A Ga atom (bonded to 4 O; 3.59 Å from the defect) at interstitial H (charge -1; as H on metal; nearest metals Ga at 1.6 Å, Ga at 3.3 Å, Zn at 3.5 Å, Zn at 3.5 Å and Ga at 3.6 Å) in a-InGaZnO₄ (low density, 4.75 g/cc) was studied in r²SCAN (remark: such values missed their lab check; a learned potential made the glass; usually not the lowest form at this charge; includes a lasting rearrangement of the glass), where its quadrupole coupling C_Q of ⁷¹Ga equals -17.3 MHz and its field-gradient asymmetry η equals 0.79.